formula	symmetry	theory	remark	reduction in E_g,dir − E_g (HSE06) for a 1% increase in volume [meV]
Ca2NdNbO6	P2_1	derived from HSE06 under pressure (with r2SCAN's cells and pressures)	4f levels left out	2.3